[r2SCAN+U] trigonal PdNi2F6 in P-31m, T = 300 K: lattice thermal conductivity within one 100 nm grain (a) = 6.8 W/(m K), lattice thermal conductivity within one 100 nm grain (b) = 6.8 W/(m K), lattice thermal conductivity within one 100 nm grain (c) = 5.7 W/(m K)
[r2SCAN+rVV10] BiCuSe2 in Pnma, at 300 K: lattice thermal conductivity within one 100 nm grain (a) = 0.96 W/(m K), lattice thermal conductivity within one 100 nm grain (b) = 1.5 W/(m K), lattice thermal conductivity within one 100 nm grain (c) = 0.55 W/(m K)
[DFT-r2SCAN] orthorhombic Gd2GeB2O8 in Pbcn, T = 300 K: lattice thermal conductivity within one 100 nm grain (a) = 3.8 W/(m K), lattice thermal conductivity within one 100 nm grain (b) = 4.6 W/(m K), lattice thermal conductivity within one 100 nm grain (c) = 2.7 W/(m K)
[r2SCAN+rVV10] CdIn2SiAs4 in I-42m, at 600 K: lattice thermal conductivity within one 100 nm grain (a) = 2.1 W/(m K), lattice thermal conductivity within one 100 nm grain (b) = 2.1 W/(m K), lattice thermal conductivity within one 100 nm grain (c) = 1.8 W/(m K)